Calculated properties

KI [Fm-3m]
functional: DFT-PBEsol
Voigt–Reuss–Hill shear modulus: 6.12 GPa
Young's modulus (Voigt–Reuss–Hill average): 15.73 GPa
elastic stiffness coefficient c11: 29.64 GPa
elastic stiffness coefficient c12: 3.51 GPa
elastic stiffness coefficient c44: 3.48 GPa
experiment: shear modulus 6.21 GPa, Young's modulus 14 GPa, C11 27.6 GPa (295 K), C12 4.3 GPa (rocksalt), C44 3.7 GPa (295 K)

cubic ordered Mg₀.₂₅Cd₀.₇₅Te [P-43m]
functional: PET-OMAD-S (machine-learned potential)
Voigt–Reuss–Hill shear modulus: 12.09 GPa
Young's modulus (Voigt–Reuss–Hill average): 32.83 GPa
highest Gamma-point phonon wavenumber of the calculated cell: 241.3 cm-1
mixing enthalpy with respect to F-43m CdTe and F-43m MgTe: 3.177 meV per atom
ν_VRH: 0.358
longitudinal wave velocity of the polycrystalline aggregate: 3.203 km s⁻¹